Calculated properties

At the ωB97X-D3(BJ) level, gaseous Sc(CH3O)Br2 shows a total dipole moment of 3.71 D.
At the scalar-relativistic r²SCAN level, an isolated pair of neutral Al and Ga atoms (lowest electronic state found, positive if the Ga end is positive) shows a dipole moment at a separation of 1.1 Å of 0.04 D, a dipole moment at a separation of 1.2 Å of 0.02 D, a dipole moment at a separation of 1.3 Å of 0.00 D, a dipole moment at a separation of 1.4 Å of -0.01 D, a dipole moment at a separation of 1.5 Å of -0.05 D and a dipole moment at a separation of 1.6 Å of -0.07 D.
According to scalar-relativistic r²SCAN, a neutral Ar atom interacting with a neutral Zr atom in vacuum (sign convention: + for a positive Zr end, state: lowest found) has a dipole moment at a separation of 0.6 Å of -0.29 D, a dipole moment at a separation of 0.7 Å of 1.90 D, a dipole moment at a separation of 0.8 Å of 1.93 D, a dipole moment at a separation of 0.9 Å of 1.08 D, a dipole moment at a separation of 1 Å of 1.10 D and a dipole moment at a separation of 1.1 Å of -0.49 D.
According to scalar-relativistic r²SCAN, a neutral Ag atom interacting with a neutral Ir atom in vacuum (sign convention: + for a positive Ir end, state: lowest found) has a dipole moment at a separation of 0.9 Å of -0.04 D, a dipole moment at a separation of 1 Å of 0.73 D, a dipole moment at a separation of 1.1 Å of 1.86 D, a dipole moment at a separation of 1.2 Å of 2.59 D, a dipole moment at a separation of 1.3 Å of 1.59 D and a dipole moment at a separation of 1.4 Å of 0.86 D.
At the ωB97M-V without VV10//ωB97X-D3(BJ) level, gaseous NbO2F (name: fluorodioxoniobium) shows a permanent dipole moment of 4.50 D.
According to scalar-relativistic r²SCAN, a neutral Be atom interacting with a neutral I atom in vacuum (sign convention: + for a positive I end, state: lowest found) (remark: the basis may hold a barely bound electron too tightly) has a dipole moment at a separation of 0.3 Å of -3.02 D.
According to PBE0-D3(BJ), gaseous Ag(hfac)(thf) (hfac: hexafluoroacetylacetonato, thf: tetrahydrofuran) has a permanent dipole moment of 7.26 D, a highest occupied molecular orbital eigenvalue, ε_HOMO of -6.97 eV, a calculated HOMO–LUMO gap of 5.09 eV, a ZPE of 486.5 kJ mol⁻¹, a standard-state entropy at 298 K of 623 J/(mol K) and an ω of the strongest IR band (harmonic) of 1185 cm^-1.
At the PBE0-D3(BJ) level, gaseous SnH3 shows a permanent dipole moment of 0.27 D, a highest occupied molecular orbital eigenvalue, ε_HOMO of -6.13 eV, a calculated HOMO–LUMO gap of 3.09 eV, a ZPE of 46.1 kJ mol⁻¹, a standard-state entropy at 298 K of 240 J/(mol K) and an ω of the strongest IR band (harmonic) of 1907 cm^-1.
According to scalar-relativistic r²SCAN, a neutral Sc atom interacting with a neutral Ir atom in vacuum (sign convention: + for a positive Ir end, state: lowest found) has a dipole moment at a separation of 0.3 Å of -0.27 D, a dipole moment at a separation of 0.35 Å of 2.61 D, a dipole moment at a separation of 0.4 Å of 1.37 D, a dipole moment at a separation of 0.45 Å of -1.49 D, a dipole moment at a separation of 0.5 Å of -1.77 D and a dipole moment at a separation of 0.6 Å of -1.10 D.
According to ωB97M-V without VV10//ωB97X-D3(BJ), gaseous CFClI2 (name: chlorofluorodiiodomethane) has a permanent dipole moment of 0.81 D.
At the PBE0-D3(BJ) level, gaseous Si(CH2tBu)(NMe2)3 shows a permanent dipole moment of 0.42 D, a highest occupied molecular orbital eigenvalue, ε_HOMO of -5.71 eV, a calculated HOMO–LUMO gap of 5.43 eV, a ZPE of 1049.9 kJ mol⁻¹, a standard-state entropy at 298 K of 611 J/(mol K) and an ω of the strongest IR band (harmonic) of 1018 cm^-1.
At the scalar-relativistic r²SCAN level, an isolated pair of neutral Cl and Ge atoms (lowest electronic state found, positive if the Ge end is positive) shows a dipole moment at a separation of 1.8 Å of -0.72 D and a dipole moment at a separation of 2 Å of 0.48 D.